Simulation summary

## rock-salt MgO, point defect Feᵢ, charge state +3, 5 unpaired electrons
HSE06 results
radial distance R of the 4 nearest O atoms from Fe: 1.81 Å
radial force constant k_r between Fe and each of its 4 nearest O neighbours: 18.5 eV/Å²
radial distance R of the 4 nearest Mg atoms from Fe: 2.32 Å
radial force constant k_r between Fe and each of its 4 nearest Mg neighbours: 9.4 eV/Å²